## Ba3As2P4N8O6 [P-1, triclinic], +2.4% uniaxial strain along [001]
r2SCAN results
remark: without LO-TO splitting
top zone-centre optical mode: 1183 1/cm

## Cu3In3SiSe8 [P-4, tetragonal]
PET-OMAD-S (machine-learned potential) results
average volume per atom: 24.1 Å³ per atom

## TiSi5C6 [P3m1, trigonal]
HSE06 results
calculated energy band gap: 1.67 eV

## TaV2Ru3Co3Pt3 [P-1, triclinic]
PET-OMat-S (machine-learned potential) results
isotropic aggregate VS: 3.276 km s⁻¹
ΘD (elastic): 453.8 K